First-principles data

Calculations on CoRhRu in #44 with DFT (r2SCAN) yield a near-Fermi-level density of states (DOS, window half-width ≈ 0.2 eV) of 1.188 states/eV per atom, an average Fermi velocity of 3.261 10⁵ m/s, an electron spin polarization in an energy window around EF of -10.98 % and a highest spin moment of any atom of 1.835 μ_B.
With DFT (LDA), we obtain for VHfSi2 in Pmmm (on the lattice of VTiSi2) a near-Fermi-level density of states (DOS, window half-width ≈ 0.2 eV) of 0.597 states/eV per atom and an average Fermi velocity of 4.361 10⁵ m/s.
With PET-OMat-S (machine-learned potential), we obtain for Mg2HgTe3 in #156 an elastic stiffness constant C44 of 9.78 GPa.
With PBE+rVV10L, we obtain for an ultrathin sheet of manganese gallium sulfide (biaxial strain ε∥ = +0.75%) a near-Fermi-level density of states (DOS, window half-width ≈ 0.2 eV) of 0.276 states/eV per atom, an electron spin polarization in an energy window around EF of 17.91 % and a highest spin moment of any atom of 3.972 μ_B.
Calculations on Ti3Hf2N5 in #139 with DFT-PBEsol yield a near-Fermi-level density of states (DOS, window half-width ≈ 0.2 eV) of 0.380 states/eV per atom.
Calculations on rock-salt BaTe in Fm-3m with GLLB-SC yield a calculated band gap of 3.13 eV.
Calculations on NbVO4 in #7 with SCAN yield a total magnetic moment per atom of 0.33 μB per atom.
With PBEsol+D3, we obtain for LiInSe2 in Pna21 (-3% biaxial strain in the (010) plane) an electron effective mass of 0.21 m₀.
Calculations on CdSnS2 in R-3m with DFT-PBE yield a calculated lowest direct band-gap energy E_dir of 0.705 eV.
With DFT-PBE, we obtain for Mo3WN4 in #12 (ε_biax = +0.75% in the (001) plane) a longest Mo–X distance (X = first-shell neighbor) of 2.202 Å and a perpendicular strain ε⊥ along the (001) normal of -0.493 %.
Calculations on Pt3TiSSe7 in #156 (ε_biax = +2.4% in the (11-20) plane) with PBE+D3(BJ) yield a perpendicular strain ε⊥ along the (11-20) normal of -1.211 %.
Calculations on NiAl2 in I4/mmm (+6.75% shear strain between [001] and [100]) with DFT (r2SCAN) (remark: without LO-TO splitting) yield a highest Γ-point phonon frequency of 457 cm-1.